Computed values

Task: estimate the r2SCAN+rVV10 result for the reaction HfCp2Me2 → Hf(C5H5)2Me* + Me* (HfCp2Me2 = bis(cyclopentadienyl)dimethylhafnium) at a full inhibitor layer of butanethiol (bound by BuSH → C4H9S* + ½ H2; 6.1 per nm²) on bare W(110) (1.48 nm² cell) (remark: not checked against measurements; a surface atom is drawn up, over an unknown barrier; from a constrained structure, not a true saddle).
Answer: transition-state level, with the zero of energy at the separated reactants 7.92 eV and energy barrier with respect to the adsorbed state 8.36 eV

Q: What does r2SCAN+rVV10 give for the reaction Ru(tmm)(CO)3 → Ru(tmm)(CO)2* + CO* (Ru(tmm)(CO)3 = tricarbonyl(trimethylenemethane)ruthenium) at a full inhibitor layer of pinacolborane (bound by HBpin → HBpin*; 2.2 per nm²), less one molecule per cell, on bare TiN(100) (1.78 nm² cell) (remark: not checked against measurements; an unconfirmed saddle; its electronic state is in doubt; the inhibitors move aside, over an unknown barrier)?
A: The transition-state level, with the zero of energy at the separated reactants is -0.68 eV, the energy barrier with respect to the adsorbed state is 0.51 eV and the shift of the transition-state energy by the inhibitor, inhibited less uninhibited surface, each at its best site is 0.09 eV.

Q: What does ωB97M-V//r2SCAN+rVV10 give for the reaction O-H* + HfCl4 → O-HfCl3* + HCl at a full inhibitor layer of FC6H4NH2 (bound by FC6H4NH2 + OH* → C6H5NF* + H2O; 3.3 per nm²) on amorphous HfO2 surface with an OH density of 6.7 nm⁻² (in-plane cell area 1.19 nm²) (remark: not checked against measurements; from a constrained structure, not a true saddle; one patch of a glass that a learned potential made; the top may be a constrained point on the way into the layer)?
A: The transition-state level, with the zero of energy at the separated reactants is -0.53 eV and the shift of the transition-state energy by the inhibitor, inhibited less uninhibited surface, each at its best site is 1.07 eV.

Q: What does HSE06-D3(BJ)//r2SCAN+rVV10 give for the reaction OH* + Si(OH)(OtBu)3 → C12H27O4Si* + H2O (Si(OH)(OtBu)3 = tris(tert-butoxy)(hydroxy)silane) at a full inhibitor layer of (dimethylamino)trimethylsilane (bound by SiMe3(NMe2) + H* → SiC3H9* + C2H7N; 2.8 per nm²) on amorphous SiO2 surface with an OH density of 4.1 nm⁻² (in-plane cell area 1.45 nm²) (remark: not checked against measurements; one patch of a glass that a learned potential made; the slab has a lower form)?
A: The transition-state level, with the zero of energy at the separated reactants is 2.17 eV, the energy barrier with respect to the adsorbed state is 2.97 eV, the shift of the transition-state energy by the inhibitor, inhibited less uninhibited surface, each at its best site is 2.24 eV and the overall energy change of reaction from isolated reactants to isolated products is 1.92 eV.

Q: What does r2SCAN+rVV10 give for the reaction [C4H9S]* + Ru(PhEt)(Et-chd) → [C4H9S]Ru(PhEt)* + Et-chd (Ru(PhEt)(Et-chd) = (1-ethyl-1,4-cyclohexadiene)(ethylbenzene)ruthenium) at a full inhibitor layer of butanethiol (bound by BuSH → C4H9S* + ½ H2; 6.1 per nm²), less one molecule per cell, on bare Cu(111) surface (in-plane cell area 1.48 nm²) (remark: not checked against measurements; from a constrained structure, not a true saddle; its electronic state is in doubt)?
A: The transition-state level, with the zero of energy at the separated reactants is 3.25 eV and the energy barrier with respect to the adsorbed state is 3.93 eV.

Task: estimate the optB88-vdW//r2SCAN+rVV10 result for the reaction HfCp(NMe2)3 → Hf(C5H5)(NMe2)2* + NMe2* (HfCp(NMe2)3 = (cyclopentadienyl)tris(dimethylamido)hafnium) at a full inhibitor layer of octylphosphonic acid (bound by OctPO3H2 → PC8H18O3* + ½ H2; 5.7 per nm²) on bare Ru(0001) surface (in-plane cell area 1.57 nm²) (remark: not checked against measurements; a surface atom is drawn up, over an unknown barrier; from a constrained structure, not a true saddle).
Answer: transition-state level, with the zero of energy at the separated reactants 9.45 eV, energy barrier with respect to the adsorbed state 10.14 eV and shift of the transition-state energy by the inhibitor, inhibited less uninhibited surface, each at its best site 11.16 eV